Computed values

Compound & System & Functional & Transition-state B–H bond length for the bond being broken [angstrom] & Modulus of the imaginary harmonic frequency of the transition structure on a rigid slab [cm-1] & net Bader charge of the adsorbate at the transition state [e] & ZPE difference between transition state and initial state [eV] \\
\hline
*BH3 → *BH2 + *H on Rh(111) predosed with chlorine to 4.0 atoms nm⁻² & slab cell with a surface area of 1.01 nm² & rev-vdW-DF2 & 1.97 & 219 & 0.13 & -0.05 \\